crystal & system & method & remark & result \\
\hline
amorphous indium gallium zinc oxide with an atomic ratio of In:Ga:Zn = 5:1:6 & O atom (of a hydroxyl; neighbours Zn at 2.07 Å (which has 4 O), In at 2.22 Å (6 O), In at 2.35 Å (6 O); H at 1.016 Å; 1.02 Å from the defect) at interstitial H (charge -1; as a hydroxyl; nearest metals Zn at 2.2 Å, Zn at 2.4 Å, In at 2.5 Å, Zn at 2.7 Å and In at 2.7 Å) & LAK ΔSCF on r2SCAN geometries & a learned potential made the glass; it may ionize in a larger cell; metals trap two of the electrons, and in HSE06 such forms are almost never as stable as charge +1; without the cell's charged background, about 0.2 eV higher per unit of positive charge & core-electron binding energy shift ΔCEBE of O 1s from the O mean in the defect-free film 1.22 eV \\
SiO$_2$ on Si$_{0.5}$Ge$_{0.5}$(001) pseudomorphic to Si & O atom (bonded to 2 Si at 1.64 to 1.65 Å with an angle of 157°; 2.6 Å from the defect's centre; 2.2 Å into the amorphous SiO2 from the interface) at an O vacancy (charge 0; 3.0 Å into the amorphous SiO2 from the interface) in a stack & HSE06 ΔSCF & atoms' shifts narrowly missed their lab check; one small model of the interface; the alloy is an ordered stand-in & ΔE$_B$(O 1s) referenced to the average line position inside the a-SiO$_2$ layer without the defect -0.43 eV \\
amorphous indium gallium zinc oxide with an atomic ratio of In:Ga:Zn = 1:2:1 & O atom (of a hydroxyl; neighbours Ga at 1.89 Å (which has 4 O), Ga at 1.97 Å (5 O); H at 0.984 Å; 0.98 Å from the defect) at interstitial H (charge +1; as a hydroxyl; nearest metals Ga at 2.3 Å, Ga at 2.4 Å, In at 2.8 Å, Ga at 2.9 Å and In at 3.0 Å) & LAK ΔSCF on r2SCAN geometries & a learned potential made the glass; includes a lasting rearrangement of the glass; without the cell's charged background, about 0.2 eV higher per unit of positive charge & core-electron binding energy shift ΔCEBE of O 1s from the O mean in the defect-free film 2.18 eV \\
hydroxylated (0001) surface of wurtzite ZnO with 5.6 bridging OH groups per nm² & O atom (bonded to C; accepting an H bond from O) of intact adsorbed acetylacetone (enol), at a coverage of 0.92/nm² & HSE06 ΔSCF on r2SCAN+rVV10 geometries & not checked against measurements; the slab has an unscreened polarization field; at best metastable, as a reacted form is lower; a bond of the surface opens & core-level shift (CLS) of O 1s with respect to O bound to C in the free acetylacetone molecule -2.63 eV \\
a-ZrO$_2$-coated a-Al$_2$O$_3$ & O atom (bonded to 4 Zr at 2.07 to 2.78 Å; 3.1 Å from the defect's centre; 5.9 Å into the amorphous ZrO2 from the other interface) at an O vacancy (charge +2; 5.7 Å into the amorphous ZrO2 from the interface) in a stack & HSE06 ΔSCF & atoms' shifts narrowly missed their lab check; one small model of the interface; includes a wider rearrangement of the stack & O 1s core-level shift relative to the same atom in the defect-free structure 0.78 eV \\
amorphous indium zinc oxide with an atomic In:Zn ratio of 1:1 & O atom (neighbours Zn at 1.89 Å (which has 3 O), Zn at 1.99 Å (4 O), Zn at 2.10 Å (6 O), In at 2.19 Å (6 O); 2.65 Å from the defect) at an O vacancy (charge 0; the missing O was bonded to 1 In and 3 Zn; nearest metals In at 1.9 Å, Zn at 2.0 Å, Zn at 2.3 Å, Zn at 2.4 Å and In at 2.9 Å) & HSE06 ΔSCF on r2SCAN geometries & not checked against measurements; a learned potential made the glass; it may ionize in a larger cell & core-electron binding energy shift ΔCEBE of O 1s from the O mean in the defect-free film 0.04 eV \\
amorphous indium gallium zinc oxide with an atomic ratio of In:Ga:Zn = 3:1:2 & O atom (neighbours Zn at 1.87 Å (which has 4 O), Zn at 1.93 Å (4 O), Zn at 1.93 Å (4 O), In at 2.29 Å (4 O); 2.53 Å from the defect) at an O vacancy with one H 2.8 Å away (charge -1; as H on metal; the missing O was bonded to 1 In, 1 Ga and 2 Zn; the metals nearest to the vacant site are Ga at 1.5 Å, In at 1.8 Å, Zn at 2.7 Å, Zn at 2.9 Å and Zn at 3.0 Å) & HSE06 ΔSCF on r2SCAN geometries & not checked against measurements; a learned potential made the glass; it may ionize in a larger cell; metals trap two of the electrons, and in HSE06 such forms are almost never as stable as charge +1; without the cell's charged background, about 0.2 eV higher per unit of positive charge & core-electron binding energy shift ΔCEBE of O 1s from the O mean in the defect-free film -0.49 eV \\
amorphous SiO$_2$ with 4.1 OH groups/nm² & O atom (in C2H7O3Si; bonded to H and Si; donating an H bond to O) of the adsorbed product of the step O-Si(OMe)3* + H2O → O-Si(OH)(OMe)2* + MeOH (earlier: Si(OMe)4 binds at O-H and loses OMe as MeOH), at a coverage of 0.69/nm² & r2SCAN ΔSCF on r2SCAN+rVV10 geometries & not checked against measurements; one small patch, and a learned potential made the glass; the surface is metastable, as it has a lower form; the product may have lower forms & O 1s CLS relative to O coordinated to 2 H in an isolated H$_2$O molecule -1.90 eV; O 1s BE shift, initial-state part (reference: O bonded to 2 H in gas-phase H$_2$O) 0.12 eV; final-state effect on the O 1s core-electron binding energy shift from O bonded to 2 H in gaseous H$_2$O -2.02 eV \\